Calculated properties

[PBEsol] La3IrO7 in No. 63: magnetization M = 0.2 Bohr magnetons per atom